crystal & system & theory & remark & s-orbital spin population in the atom's PAW sphere [electrons] & spin-up minus spin-down p occupancy of the atom's PAW sphere [electrons] & d contribution to the atomic spin moment inside the PAW sphere [electrons] \\
\hline
low-density amorphous InGaZnO4 (5.24 g/cm³) & Ga atom (neighbours O at 1.80 and 1.83 Å; H at 1.90 Å; nearest metal Zn at 2.83 Å; 1.9 Å from the defect) with the most spin in its sphere at an O vacancy holding one H (charge 0; as H on metal; the missing O was bonded to 2 Ga and 1 Zn; nearest metals Ga at 2.1 Å, Ga at 2.5 Å, Zn at 2.7 Å, Ga at 3.4 Å and In at 3.4 Å) & HSE06 on r²SCAN geometries & a learned potential made the glass; this form is never the stable one in HSE06 & 0.179 & 0.124 & 0.008 \\